Calculations on wurtzite AlN doped with 25% Lu on the cation sites (zero external stress, random alloy modelled by one Al$_{36}$Lu$_{12}$N$_{48}$ SQS, no domain walls) with PBEsol (remark: the same calculation in r2SCAN+rVV10 missed its lab check) yield a piezoelectric strain constant d$_{33}$ of 14.9 pm/V, a piezoelectric strain constant d$_{31}$ of -6.0 pm/V, a piezoelectric strain constant d$_{15}$ of -3.6 pm/V and a film piezoelectric modulus d33,f under substrate clamping, along c of 8.76 pm/V.
With PBEsol, we obtain for HfO$_2$ (polar orthorhombic, No. 29) doped with Al and Nb on 3.12% and 3.12% of the cation sites respectively (zero stress, single Hf$_{30}$AlNbO$_{64}$ SQS, single domain, axis 1 ∥ long axis, axis 3 ∥ P (fluorite reference)) (remark: not checked against measurements) a piezoelectric strain constant d$_{33}$ of -2.0 pm/V, a piezoelectric strain constant d$_{31}$ of -4.0 pm/V, a piezoelectric strain constant d$_{32}$ of -1.8 pm/V, a piezoelectric strain constant d$_{15}$ of -3.7 pm/V, a piezoelectric strain constant d$_{24}$ of 8.2 pm/V and a film piezoelectric modulus d33,f under substrate clamping, along c of -3.69 pm/V.
With LDA, we obtain for wurtzite AlN co-doped with Mg (16.7% of cation sites) and Si (16.7% of cation sites) (zero external stress, random alloy modelled by one Al$_{32}$Mg$_8$Si$_8$N$_{48}$ SQS, no domain walls) (remark: the same calculation in r2SCAN+rVV10 missed its lab check) a piezoelectric strain constant d$_{33}$ of 6.5 pm/V, a piezoelectric strain constant d$_{31}$ of -2.7 pm/V, a piezoelectric strain constant d$_{15}$ of -3.3 pm/V and a film piezoelectric modulus d33,f under substrate clamping, along c of 4.71 pm/V.
Calculations on Al$_{0.67}$Sc$_{0.33}$N:As (wurtzite, 4.17% of anion sites substituted) (zero external stress, random alloy modelled by one Al$_{32}$Sc$_{16}$N$_{46}$As$_2$ SQS, no domain walls) with r²SCAN+rVV10 (remark: this method missed its lab check) yield a piezoelectric strain constant d$_{33}$ of 13.3 pm/V, a piezoelectric strain constant d$_{31}$ of -4.9 pm/V, a piezoelectric strain constant d$_{15}$ of -2.8 pm/V and a film piezoelectric modulus d33,f under substrate clamping, along c of 8.45 pm/V.
With LDA, we obtain for wurtzite AlN co-doped with Zn (12.5% of cation sites) and Sn (12.5% of cation sites) (zero external stress, random alloy modelled by one Al$_{36}$Zn$_6$Sn$_6$N$_{48}$ SQS, no domain walls) (remark: the same calculation in r2SCAN+rVV10 missed its lab check) a piezoelectric strain constant d$_{33}$ of 6.4 pm/V, a piezoelectric strain constant d$_{31}$ of -2.8 pm/V, a piezoelectric strain constant d$_{15}$ of -4.4 pm/V and a film piezoelectric modulus d33,f under substrate clamping, along c of 4.60 pm/V.
With HSE06, we obtain for Y-doped ferroelectric ZrO$_2$ (Pca21, 6.25% cation substitution, 1.56% of O sites vacant for charge compensation) with dopants filling adjacent (001) cation planes one after another (σ = 0, Zr$_{30}$Y$_2$O$_{63}$ simulation cell, monodomain, direction 1 = longest axis, direction 3 = +P defined from the fluorite structure) (remark: not checked against measurements) a piezoelectric strain constant d$_{33}$ of 0.3 pm/V, a piezoelectric strain constant d$_{31}$ of -1.5 pm/V, a piezoelectric strain constant d$_{32}$ of -3.6 pm/V, a piezoelectric strain constant d$_{15}$ of -2.1 pm/V, a piezoelectric strain constant d$_{24}$ of 12.0 pm/V and a film piezoelectric modulus d33,f under substrate clamping, along c of -1.21 pm/V.
Calculations on polar orthorhombic (Pca21) Hf0.5Zr0.5O2 with Y on 12.5% of the cation sites and Nb on 12.5% of the cation sites (stress-free, one quasi-random Hf12Zr12Y4Nb4O64 cell, single domain, axis 1 the long one and 3 along the polarization as counted from fluorite) with LDA (remark: not checked against measurements) yield a piezoelectric strain constant d$_{33}$ of -3.6 pm/V, a piezoelectric strain constant d$_{31}$ of -1.9 pm/V, a piezoelectric strain constant d$_{32}$ of -2.3 pm/V, a piezoelectric strain constant d$_{15}$ of -2.3 pm/V, a piezoelectric strain constant d$_{24}$ of 9.7 pm/V and a film piezoelectric modulus d33,f under substrate clamping, along c of -5.01 pm/V.
Calculations on wurtzite GaN with Gd on 8.33% of the cation sites (stress-free, one quasi-random Ga44Gd4N48 cell, single domain) with HSE06 (remark: the same calculation in r2SCAN+rVV10 missed its lab check) yield a piezoelectric strain constant d$_{33}$ of 4.4 pm/V, a piezoelectric strain constant d$_{31}$ of -2.1 pm/V, a piezoelectric strain constant d$_{15}$ of -3.3 pm/V and a film piezoelectric modulus d33,f under substrate clamping, along c of 3.06 pm/V.
Calculations on wurtzite Ga$_{0.75}$Sc$_{0.25}$N doped with 16.7% Lu on the cation sites (zero external stress, random alloy modelled by one Ga$_{28}$Sc$_{12}$Lu$_8$N$_{48}$ SQS, no domain walls) with r²SCAN (remark: the same calculation in r2SCAN+rVV10 missed its lab check) yield a piezoelectric strain constant d$_{33}$ of 22.2 pm/V, a piezoelectric strain constant d$_{31}$ of -8.3 pm/V, a piezoelectric strain constant d$_{15}$ of -2.9 pm/V and a film piezoelectric modulus d33,f under substrate clamping, along c of 11.46 pm/V.
With r²SCAN+rVV10, we obtain for wurtzite Al$_{0.75}$Sc$_{0.25}$N doped with 8.33% Lu on the cation sites (zero external stress, random alloy modelled by one Al$_{32}$Sc$_{12}$Lu$_4$N$_{48}$ SQS, no domain walls) (remark: this method missed its lab check) a piezoelectric strain constant d$_{33}$ of 19.4 pm/V, a piezoelectric strain constant d$_{31}$ of -7.3 pm/V, a piezoelectric strain constant d$_{15}$ of -2.7 pm/V and a film piezoelectric modulus d33,f under substrate clamping, along c of 10.82 pm/V.
Calculations on polar orthorhombic (Pca21) Hf0.5Zr0.5O2 with Ga on 6.25% of the cation sites and F on 3.12% of the anion sites (stress-free, one quasi-random Hf15Zr15Ga2O62F2 cell, single domain, axis 1 the long one and 3 along the polarization as counted from fluorite) with r²SCAN (remark: not checked against measurements) yield a piezoelectric strain constant d$_{33}$ of -1.6 pm/V, a piezoelectric strain constant d$_{31}$ of -6.4 pm/V, a piezoelectric strain constant d$_{32}$ of -2.0 pm/V, a piezoelectric strain constant d$_{15}$ of -7.2 pm/V, a piezoelectric strain constant d$_{24}$ of 9.0 pm/V and a film piezoelectric modulus d33,f under substrate clamping, along c of -3.75 pm/V.
Calculations on ZrO$_2$ (polar orthorhombic, No. 29) doped with La and Nb on 12.5% and 12.5% of the cation sites respectively (zero stress, single Zr$_{24}$La$_4$Nb$_4$O$_{64}$ SQS, single domain, axis 1 ∥ long axis, axis 3 ∥ P (fluorite reference)) with PBEsol (remark: not checked against measurements; the polar phase is strongly distorted; uncertain, as one strain is very soft) yield a piezoelectric strain constant d$_{33}$ of -99.4 pm/V, a piezoelectric strain constant d$_{31}$ of -10.7 pm/V, a piezoelectric strain constant d$_{32}$ of -2.9 pm/V, a piezoelectric strain constant d$_{15}$ of -157.2 pm/V and a piezoelectric strain constant d$_{24}$ of -21.0 pm/V.
With LDA, we obtain for wurtzite ZnO doped with 41.7% Ca on the cation sites (zero external stress, random alloy modelled by one Zn$_{28}$Ca$_{20}$O$_{48}$ SQS, no domain walls) (remark: the same calculation in r2SCAN+rVV10 missed its lab check; uncertain, as one strain is very soft) a piezoelectric strain constant d$_{33}$ of 139.9 pm/V, a piezoelectric strain constant d$_{31}$ of -53.2 pm/V and a piezoelectric strain constant d$_{15}$ of -9.0 pm/V.
With PBEsol, we obtain for polar orthorhombic (Pca21) ZrO2 with Ga on 3.12% of the cation sites, Sc on 3.12% of the cation sites and compensating vacancies on 1.56% of the O sites (stress-free, one quasi-random Zr30GaScO63 cell, single domain, axis 1 the long one and 3 along the polarization as counted from fluorite) (remark: not checked against measurements) a piezoelectric strain constant d$_{33}$ of -1.9 pm/V, a piezoelectric strain constant d$_{31}$ of -2.0 pm/V, a piezoelectric strain constant d$_{32}$ of -3.1 pm/V, a piezoelectric strain constant d$_{15}$ of -3.1 pm/V, a piezoelectric strain constant d$_{24}$ of 11.4 pm/V and a film piezoelectric modulus d33,f under substrate clamping, along c of -3.59 pm/V.
Calculations on charge-compensated V-doped polar orthorhombic HfO$_2$ (Pca2_1) with V on 12.5% and vacancies on 3.12% of the cation sites (zero stress, single Hf$_{27}$V$_4$O$_{64}$ SQS, single domain, axis 1 ∥ long axis, axis 3 ∥ P (fluorite reference)) with r²SCAN (remark: not checked against measurements) yield a piezoelectric strain constant d$_{33}$ of -3.3 pm/V, a piezoelectric strain constant d$_{31}$ of -10.3 pm/V, a piezoelectric strain constant d$_{32}$ of 0.0 pm/V, a piezoelectric strain constant d$_{15}$ of -10.2 pm/V, a piezoelectric strain constant d$_{24}$ of 9.0 pm/V and a film piezoelectric modulus d33,f under substrate clamping, along c of -5.07 pm/V.
With r²SCAN, we obtain for wurtzite ZnO with Ga on 4.17% of the cation sites and compensating vacancies on 2.08% of the cation sites (stress-free, one quasi-random Zn45Ga2O48 cell, single domain) (remark: the same calculation in r2SCAN+rVV10 missed its lab check) a piezoelectric strain constant d$_{33}$ of 12.4 pm/V, a piezoelectric strain constant d$_{31}$ of -6.3 pm/V, a piezoelectric strain constant d$_{15}$ of -12.8 pm/V and a film piezoelectric modulus d33,f under substrate clamping, along c of 6.00 pm/V.
With r²SCAN, we obtain for polar orthorhombic (Pca21) ZrO2 with Si on 6.25% of the cation sites and uncompensated vacancies on 1.56% of the O sites (stress-free, one quasi-random Zr30Si2O63 cell, single domain, axis 1 the long one and 3 along the polarization as counted from fluorite) (remark: not checked against measurements) a piezoelectric strain constant d$_{33}$ of -2.6 pm/V, a piezoelectric strain constant d$_{31}$ of -4.4 pm/V, a piezoelectric strain constant d$_{32}$ of -1.5 pm/V, a piezoelectric strain constant d$_{15}$ of -5.4 pm/V, a piezoelectric strain constant d$_{24}$ of 9.9 pm/V and a film piezoelectric modulus d33,f under substrate clamping, along c of -4.19 pm/V.
Calculations on wurtzite GaN with Dy on 33.3% of the cation sites (stress-free, one quasi-random Ga32Dy16N48 cell, single domain) with PBEsol (remark: the same calculation in r2SCAN+rVV10 missed its lab check) yield a piezoelectric strain constant d$_{33}$ of 16.0 pm/V, a piezoelectric strain constant d$_{31}$ of -7.0 pm/V, a piezoelectric strain constant d$_{15}$ of -5.6 pm/V and a film piezoelectric modulus d33,f under substrate clamping, along c of 8.32 pm/V.
Calculations on wurtzite GaN with Be on 8.33% of the cation sites and O on 8.33% of the anion sites (stress-free, one quasi-random Ga44Be4N44O4 cell, single domain) with HSE06 (remark: the same calculation in r2SCAN+rVV10 missed its lab check) yield a piezoelectric strain constant d$_{33}$ of 2.8 pm/V, a piezoelectric strain constant d$_{31}$ of -0.6 pm/V, a piezoelectric strain constant d$_{15}$ of -1.4 pm/V and a film piezoelectric modulus d33,f under substrate clamping, along c of 2.58 pm/V.
With PBEsol, we obtain for polar orthorhombic (Pca21) HfO2 with Si on 6.25% of the cation sites (stress-free, one quasi-random Hf30Si2O64 cell, single domain, axis 1 the long one and 3 along the polarization as counted from fluorite) (remark: not checked against measurements; uncertain, as one strain is very soft) a piezoelectric strain constant d$_{33}$ of -3.0 pm/V, a piezoelectric strain constant d$_{31}$ of -7.0 pm/V, a piezoelectric strain constant d$_{32}$ of -0.7 pm/V, a piezoelectric strain constant d$_{15}$ of -12.3 pm/V and a piezoelectric strain constant d$_{24}$ of 10.8 pm/V.
With PBEsol, we obtain for wurtzite GaN co-doped with Sr (4.17% of cation sites) and Hf (4.17% of cation sites) (zero external stress, random alloy modelled by one Ga$_{44}$Sr$_2$Hf$_2$N$_{48}$ SQS, no domain walls) (remark: the same calculation in r2SCAN+rVV10 missed its lab check) a piezoelectric strain constant d$_{33}$ of 4.1 pm/V, a piezoelectric strain constant d$_{31}$ of -2.0 pm/V, a piezoelectric strain constant d$_{15}$ of -3.8 pm/V and a film piezoelectric modulus d33,f under substrate clamping, along c of 2.91 pm/V.
With HSE06, we obtain for polar orthorhombic (Pca21) ZrO2 with La on 6.25% of the cation sites and compensating vacancies on 1.56% of the O sites, with the dopants filling adjacent cation planes in turn, normal to the polar phase's c axis (stress-free, Zr30La2O63 cell, single domain, axis 1 the long one and 3 along the polarization as counted from fluorite) (remark: not checked against measurements) a piezoelectric strain constant d$_{33}$ of -1.9 pm/V, a piezoelectric strain constant d$_{31}$ of -4.2 pm/V, a piezoelectric strain constant d$_{32}$ of -3.6 pm/V, a piezoelectric strain constant d$_{15}$ of -3.5 pm/V, a piezoelectric strain constant d$_{24}$ of 9.0 pm/V and a film piezoelectric modulus d33,f under substrate clamping, along c of -4.13 pm/V.
Calculations on wurtzite GaN with Be on 8.33% of the cation sites and Sn on 8.33% of the cation sites (stress-free, one quasi-random Ga40Be4Sn4N48 cell, single domain) with HSE06 (remark: the same calculation in r2SCAN+rVV10 missed its lab check) yield a piezoelectric strain constant d$_{33}$ of 2.8 pm/V, a piezoelectric strain constant d$_{31}$ of -1.4 pm/V, a piezoelectric strain constant d$_{15}$ of -2.9 pm/V and a film piezoelectric modulus d33,f under substrate clamping, along c of 2.07 pm/V.
With r²SCAN, we obtain for neodymium-doped HfO$_2$ in the polar Pca2_1 phase, Nd on 12.5% of cation sites with compensating V_O on 3.12% of O sites (zero stress, single Hf$_{28}$Nd$_4$O$_{62}$ SQS, single domain, axis 1 ∥ long axis, axis 3 ∥ P (fluorite reference)) (remark: not checked against measurements; the polar phase is strongly distorted) a piezoelectric strain constant d$_{33}$ of -0.5 pm/V, a piezoelectric strain constant d$_{31}$ of -1.1 pm/V, a piezoelectric strain constant d$_{32}$ of -1.2 pm/V, a piezoelectric strain constant d$_{15}$ of 2.0 pm/V, a piezoelectric strain constant d$_{24}$ of 9.0 pm/V and a film piezoelectric modulus d33,f under substrate clamping, along c of -1.13 pm/V.
With r²SCAN+rVV10, we obtain for wurtzite Al$_{0.75}$Sc$_{0.25}$N co-doped with Zn (2.08% of cation sites) and Si (2.08% of cation sites) (zero external stress, random alloy modelled by one Al$_{34}$Sc$_{12}$SiZnN$_{48}$ SQS, no domain walls) (remark: this method missed its lab check) a piezoelectric strain constant d$_{33}$ of 13.6 pm/V, a piezoelectric strain constant d$_{31}$ of -5.1 pm/V, a piezoelectric strain constant d$_{15}$ of -2.8 pm/V and a film piezoelectric modulus d33,f under substrate clamping, along c of 8.40 pm/V.
Calculations on wurtzite GaN doped with 25% Sc on the cation sites (zero external stress, random alloy modelled by one Ga$_{36}$Sc$_{12}$N$_{48}$ SQS, no domain walls) with PBEsol (remark: the same calculation in r2SCAN+rVV10 missed its lab check) yield a piezoelectric strain constant d$_{33}$ of 9.2 pm/V, a piezoelectric strain constant d$_{31}$ of -3.7 pm/V, a piezoelectric strain constant d$_{15}$ of -3.5 pm/V and a film piezoelectric modulus d33,f under substrate clamping, along c of 5.78 pm/V.
With LDA, we obtain for polar o-HfO$_2$ with 12.5% of the cations replaced by Ce (zero stress, single Hf$_{28}$Ce$_4$O$_{64}$ SQS, single domain, axis 1 ∥ long axis, axis 3 ∥ P (fluorite reference)) (remark: not checked against measurements) a piezoelectric strain constant d$_{33}$ of -3.2 pm/V, a piezoelectric strain constant d$_{31}$ of -0.9 pm/V, a piezoelectric strain constant d$_{32}$ of -1.5 pm/V, a piezoelectric strain constant d$_{15}$ of -0.8 pm/V, a piezoelectric strain constant d$_{24}$ of 8.2 pm/V and a film piezoelectric modulus d33,f under substrate clamping, along c of -4.12 pm/V.
With PBEsol, we obtain for wurtzite AlN co-doped with Zn (6.25% of cation sites) and W (2.08% of cation sites) (zero external stress, random alloy modelled by one Al$_{44}$Zn$_3$WN$_{48}$ SQS, no domain walls) (remark: the same calculation in r2SCAN+rVV10 missed its lab check) a piezoelectric strain constant d$_{33}$ of 6.9 pm/V, a piezoelectric strain constant d$_{31}$ of -2.8 pm/V, a piezoelectric strain constant d$_{15}$ of -3.1 pm/V and a film piezoelectric modulus d33,f under substrate clamping, along c of 5.06 pm/V.
Calculations on wurtzite GaN co-doped with Mg (12.5% of cation sites) and Mo (4.17% of cation sites) (zero external stress, random alloy modelled by one Ga$_{40}$Mg$_6$Mo$_2$N$_{48}$ SQS, no domain walls) with PBEsol (remark: the same calculation in r2SCAN+rVV10 missed its lab check) yield a piezoelectric strain constant d$_{33}$ of 4.3 pm/V, a piezoelectric strain constant d$_{31}$ of -2.0 pm/V, a piezoelectric strain constant d$_{15}$ of -3.2 pm/V and a film piezoelectric modulus d33,f under substrate clamping, along c of 3.14 pm/V.
Calculations on polar orthorhombic (Pca21) ZrO2 with In on 6.25% of the cation sites and compensating vacancies on 1.56% of the O sites (stress-free, one quasi-random Zr30In2O63 cell, single domain, axis 1 the long one and 3 along the polarization as counted from fluorite) with LDA (remark: not checked against measurements) yield a piezoelectric strain constant d$_{33}$ of -2.8 pm/V, a piezoelectric strain constant d$_{31}$ of -0.5 pm/V, a piezoelectric strain constant d$_{32}$ of -2.6 pm/V, a piezoelectric strain constant d$_{15}$ of -0.9 pm/V, a piezoelectric strain constant d$_{24}$ of 9.3 pm/V and a film piezoelectric modulus d33,f under substrate clamping, along c of -3.92 pm/V.
Calculations on wurtzite GaN with Dy on 16.7% of the cation sites (stress-free, one quasi-random Ga40Dy8N48 cell, single domain) with PBEsol (remark: the same calculation in r2SCAN+rVV10 missed its lab check) yield a piezoelectric strain constant d$_{33}$ of 7.3 pm/V, a piezoelectric strain constant d$_{31}$ of -3.3 pm/V, a piezoelectric strain constant d$_{15}$ of -4.4 pm/V and a film piezoelectric modulus d33,f under substrate clamping, along c of 4.61 pm/V.
With LDA, we obtain for yttrium- and germanium-doped Pca2_1 Hf$_{0.5}$Zr$_{0.5}$O$_2$ with the two dopants on 6.25% and 3.12% of the cation sites respectively and 1.56% of the O sites vacant for charge compensation (zero stress, single Zr$_{15}$Hf$_{14}$Y$_2$GeO$_{63}$ SQS, single domain, axis 1 ∥ long axis, axis 3 ∥ P (fluorite reference)) (remark: not checked against measurements; functionals disagree widely) a piezoelectric strain constant d$_{33}$ of -2.5 pm/V and a film piezoelectric modulus d33,f under substrate clamping, along c of -3.42 pm/V.